Computed values

1. the aqueous equilibrium [WO3(OH)]⁻ + HF + H2O ⇌ [WO2F(OH)2(H2O)]⁻: PBE0-D3(BJ)/SMD//B3LYP-D4 with no outer waters (remark: not checked against measurements, and ωB97M-V/SMD's mean absolute error on binding constants is 8.1 log units) logarithmic equilibrium constant log K at 25 °C 3.5
2. [Sn(OH)4(H2O)2](aq) + H⁺(aq) + Cl⁻(aq) = [SnCl(OH)3(H2O)2](aq) + H2O: ωB97M-V/SMD//B3LYP-D4 with 12 explicit outer waters plus a DLPNO-CCSD(T) correction found without them (remark: not checked against measurements, and ωB97M-V/SMD's mean absolute error on binding constants is 1.8 log units) logarithmic equilibrium constant log K at 25 °C 5.0
3. the aqueous equilibrium [NbO(OH)3(H2O)2] + H4SiO4 ⇌ [NbO(H3SiO4)(OH)2(H2O)2] + H2O, ligand, in any protonation state: silicate: ωB97M-V/C-PCM//B3LYP-D4 with no outer waters (remark: not checked against measurements, and ωB97M-V/SMD's mean absolute error on binding constants is 8.1 log units) logarithmic equilibrium constant log K at 25 °C 4.4
4. aqueous equilibrium [SiO(OH)3]⁻ + C6H6O3 ⇌ [Si(C6H5O3)(OH)4]⁻, ligand, in any protonation state: maltolate: PBE0-D3(BJ)/SMD//B3LYP-D4 with no outer waters (remark: not checked against measurements, and ωB97M-V/SMD's mean absolute error on binding constants is 8.1 log units) logarithmic equilibrium constant log K at 25 °C -2.4